Calculated properties

| Compound | Symmetry | Case | Functional | E_vac − EF [eV] | expt. |
|---|---|---|---|---|---|
| YbAu3 | Pmmn | (001) surface | PBEsol | 4.59 | - |
| Cr5Si (11-20) surface | P-3m1 | no spin | PBEsol | 4.96 | - |
| SrPd3In2 (11-21) surface | P6/mmm | - | r2SCAN+rVV10 | 4.12 | - |
| Fe3Co4Si (114) surface | I4/mmm | - | r2SCAN | 4.85 | - |
| Cr | Im-3m | (321) surface | r2SCAN | 4.10 | Cr (Im-3m): work function = 4.5 eV (approximate) |
| ZrTi2Ni9 | R-3m | (02-21) surface, no spin | r2SCAN | 4.50 | - |
| Mg3AuGa3 (113) surface | C2/m | - | r2SCAN | 4.09 | - |
| Ni4FeS4 (101) surface | I-42m | - | r2SCAN | 5.28 | - |